When Ca₂Ag₃ (R-3m, rhombohedral) is calculated with r²SCAN, the interband contribution to ε_2 at 0.5 eV is 44, the interband contribution to ε_2 at 0.75 eV is 38, the interband contribution to ε_2 at 1 eV is 33, the interband contribution to ε_2 at 1.25 eV is 26, the interband contribution to ε_2 at 1.5 eV is 17 and the interband contribution to ε_2 at 2 eV is 7.9.